First-principles data

At the r2SCAN+SOC level, a Ge atom occupying an Al lattice site (Ge_{Al}) (next to 8 Al and 4 Zr) in ZrTi2Al5 (space group I4/mmm) (1 out of 25) shows a ΔE_sub of 0.2 eV. According to MS-B86bl, YRuGa5 (space group P4/mmm) has an electronic density of states near the Fermi level (within about 0.4 eV) of 0.332 states/eV per atom. At the HSE06 level, a Hf atom occupying a Cu lattice site (Hf_{Cu}) in stannite-type Cu2HgSnSe4 (1 out of 8) (remark: doubtful: it includes the strain energy of another functional's geometry) shows a ΔE_sub of 0.3 eV. According to HISS+SOC, the (001) face of barium titanate (BaTiO3) (space group C2/m) (slab thickness = 12.1 Å) has an electron affinity χ of 1.9 eV. In the lab, BaTiO3 (P4mm) shows an electron affinity of 3.82 eV. According to PBEsol, a Mg atom occupying a Zn lattice site (Mg_{Zn}) in Y4CuZn2Ga (space group R-3m) (1 out of 8) has an electronic density of states near the Fermi level (within about 0.4 eV) of 0.860 states/eV per atom. According to HSE06, a (10-10)-oriented film of ScCoGe (~11 Å thick, indexed on the ordered crystal's axes, outermost Sc replaced by Y) has a calculated energy gap of 0.0 eV. According to r2SCAN+rVV10, Ti2Ge (space group P-62m) (remark: doubtful: it includes the strain energy of another functional's geometry) has a formation enthalpy of -0.7 eV atom⁻¹. At the r²SCAN level, a (10-11)-oriented film of Y4Rh2Au (~12 Å thick, indexed on the ordered crystal's axes) shows a WF of 2.9 eV. According to SevenNet-0 (machine-learned potential), BaMgPtGe2 (space group I-4m2) has a formation enthalpy of -0.7 eV atom⁻¹. According to HISS, the neutral Sb vacancy (V_{Sb}) (next to 2 Al, 2 Ga and 4 Sb) in Ga3AlN2Sb2 (space group P1) (32-atom host supercell) has an electronic density of states near the Fermi level (within about 0.4 eV) of 0.127 states/eV per atom. At the rev-vdW-DF2 level, Sn4Te3S (space group Cmc21) shows a hole effective mass (harmonic mean over directions) of 0.263 m_e and a SnS–SnTe mixing energy (Pnma endmembers as reference) of 21.32 meV atom⁻¹. At the SevenNet-0 (machine-learned potential) level, CsSr2O6I (space group R3) shows an elastic stiffness c44 of 23.68 GPa, a VRH Poisson's ratio of 0.311, a longitudinal acoustic velocity (polycrystalline average) of 4.387 km s⁻¹, a v_t (polycrystal) of 2.296 km s⁻¹ and a Debye characteristic temperature from elastic data of 289.4 K. At the rev-vdW-DF2 level, Al3GaTeSe3 (space group Cm) shows a unit-cell edge length a of 6.677 angstrom, a unit cell dimension b of 3.857 angstrom, a c-axis length of 16.61 angstrom, a calculated density of 4.037 g/cm3, an average nearest-neighbour interatomic distance of 2.523 angstrom and a mean interatomic distance between aluminum and its 4 nearest neighbouring atoms of 2.541 angstrom. At the HSE06 level, the neutral O vacancy (V_{O}) (site 2 of 4) in HfTiGe2O8 (space group Imm2) (24-atom host supercell) shows a calculated maximum gap around the Fermi energy of 1.991 eV and a calculated E_gap (HOMO-LUMO) of 1.991 eV. According to PBEsol, a neutral Ga vacancy in MgPt2Ga (space group I4/mmm) (32-atom cell, from the pure elements) has a ΔE_f of 1.4 eV. At the PBEsol level, the neutral S vacancy (V_{S}) (next to 2 As) in a sheet of AsS2 (30-atom host supercell) (remark: doubtful) shows an ionization potential (IP) of 5.5 eV. According to PBEsol, a Mg atom occupying an In lattice site (Mg_{In}) (site 1 of 5) in Ba2AgIn7 (space group C222) (1 out of 21) has a ΔE_sub of 0.1 eV. At the mBEEF level, a neutral As interstitial in ScAs (space group P63/mmc) (32-atom cell) shows an electronic density of states near the Fermi level (within about 0.4 eV) of 0.206 states/eV per atom. At the r²SCAN level, the (110) face of PdCrO4 (space group I41md) (slab thickness = 6.7 Å) shows a maximum local spin moment of 1.701 μ_B. According to PBEsol, the (010) face of In4GaP4As (space group Imm2) (slab thickness = 6.2 Å) has an electron affinity χ of 4.8 eV. According to r²SCAN, a Bi atom occupying a Te lattice site (Bi_{Te}) (site 2 of 4) in Cd4ZnSTe4 (space group Cm) (1 out of 12) has a ΔE_sub of 2.1 eV. At the LDA level, an isolated sheet of CaSb2F12 (space group C2) (1 layer thick) shows a hole effective mass (harmonic mean over directions) of 5.015 m_e. At the r²SCAN level, the (10-10) face of GdCuIn (space group P-62m) (slab thickness = 6.4 Å) shows a surface energy σ of 1.3 J m⁻². At the HSE06 level, a Sb atom occupying an Al lattice site (Sb_{Al}) in chalcopyrite copper aluminum disulfide (1 out of 8) (remark: doubtful: it includes the strain energy of another functional's geometry) shows a ΔE_sub of 4.1 eV.